Crystal & Space group & System & Functional & Remark & Substitutional energy [eV] \\
\hline
Sr2PtZn7 & C222 & gold at the zinc position (Au_Zn) (site 4 of 5), 1 of 21 replaced & MACE-MPA-0 (machine-learned potential) & - & -0.93 \\
MgAgZn2 & I4/mmm & gold at the zinc position (Au_Zn), 1 of 16 replaced & PET-MAD-S 1.6 (machine-learned potential) & - & -0.78 \\
MoSi2-type Au2Al & I4/mmm & arsenic at the aluminum position (As_Al), 1 of 9 replaced & r²SCAN+rVV10 & - & 1.94 \\
Mg2HfIn & P4/mmm & Nb substituting for Hf, 1 in 8 & SevenNet-0 (machine-learned potential) & - & 0.77 \\
InGaAl2P4 & I-42m & zinc at the aluminum position (Zn_Al), 1 of 16 replaced & DFT-r2SCAN & - & 1.67 \\
akimotoite (magnesium metasilicate) & - & zirconium at the magnesium position (Zr_Mg), 1 of 8 replaced & DFT-PBEsol & - & 4.27 \\
Ca3YAl8 & P3m1 & silicon at the aluminum position (Si_Al) (site 3 of 4), 1 of 24 replaced & DFT-PBEsol & - & -0.14 \\
La3InO & R-3m & Tl substituting for In, 1 in 7 & r²SCAN+SOC & doubtful: it includes the strain energy of another functional's geometry & 0.20 \\
Pt5S4Se3Te3 & P1 & chlorine at the sulfur position (Cl_S) (site 4 of 4), 1 of 8 replaced & rev-vdW-DF2 & doubtful: it includes the strain energy of another functional's geometry & 0.09 \\
Ti4Co7Ge6 & Im-3m & Ga substituting for Ti, 1 in 8 & DFT-HSE06 & - & 1.68 \\
ZrTiSe4 & P2/m & Hf substituting for Zr, 1 in 4 & HSE06+D3(BJ) & - & 0.03 \\
Y2BiTe & R-3m & iodine at the tellurium position (I_Te), 1 of 7 replaced & r²SCAN+rVV10 & - & 1.22 \\